Computed values

* diffusion of the pair of substitutional Nb and a vacancy on Al sites along the Σ5 (310)[001] symmetric tilt grain boundary in L12 Al3Sc: RPBE (remark: not checked against measurements) [001] migration barrier 1.85 eV, [1-30] migration barrier 3.47 eV, migration barrier along the easiest direction, referenced to bulk 0.51 eV, migration barrier in the easiest direction minus the bulk's, plus the segregation energy -1.73 eV
* hydroxylated m-HfO2(-111) slab with 2.3 singly coordinated and 2.3 bridge-bonded OH groups per nm² of surface, C atom (bonded to H, 2 C and Ru; one of 4 alike) of intact adsorbed tricarbonyl(1,3-cyclohexadiene)ruthenium, coverage 0.76 per nm²: PBEsol ΔSCF on r2SCAN+rVV10 geometries (remark: not checked against measurements) core-level C 1s binding-energy shift (relative to C bonded to H, 2 C and Ru in gaseous Ru(chd)(CO)3, a mean over 4 such atoms) -0.59 eV
* wurtzite ZnO(10-10) hydroxylated to 3.0 terminal and 3.0 bridging OH plus 3.0 adsorbed H2O per nm², O atom (in C2H3O2; bonded to C; accepting 2 H bonds from O) of reacted acetic acid (split into C2H3O2 (on Zn) and H (on O)), coverage 0.75 per nm²: HSE06 ΔSCF on r2SCAN+rVV10 geometries (remark: other products may be lower) BE(O 1s) relative to E_vac of the surface prior to adsorption (single-line experimental calibration) 536.46 eV, binding energy offset of the oxygen 1s photoemission peak from the substrate's own peak 1.51 eV
* Q³ α-cristobalite SiO2(101) surface (4.9 SiOH nm⁻²), band of the antisymmetric Al-O stretch of OH bonded to Al (mixed with the bend of OH bonded to Si; one mode per cell) at the reacting site before the step Al-O-H* + Hf(NMe2)4 → Al-O-Hf(NMe2)3* + HNMe2 (earlier: AlMe3 monomer binds at O-H and loses Me as CH4, then H2O replaces the grafted group's Me with OH, releasing CH4 (twice)), 1.6 nm² cell: DFT-PBEsol average length of the stretching bonds 1.731 Å